First-principles data

* In4Pd3Rh (space group P4/mmm, tetragonal): r²SCAN In 5p PDOS per atom integrated over occupied states 2.1, EF-referenced center of mass of the occupied In 5p partial DOS -4.02 eV